DFT results

Compound & Case & Method & Shortest bond from adsorbate F to surface Mo [Å] \\
\hline
atomic F adsorbed on Mo(321) precovered with 5.4 F per nm² & 1.11 nm² cell & rev-vdW-DF2 & 2.12 \\